First-principles data

crystal & space group & case & functional & result \\
\hline
B1 Na1 Se2 & I$\bar{4}$2d & - & PBEsol & calculated smallest direct gap 2.442 eV \\
ReO3-type titanium trifluoride & - & - & PBEsol & net magnetic moment 0.25 μB per atom \\
β-quartz-type aluminum phosphate & - & +2% (0001) biaxial strain & AM05 & calculated smallest direct gap 5.741 eV \\
Al5 As1 Ga2 P6 & R3m & at 1 gigapascals & HSE06 & volume 20.5 Å³ per atom \\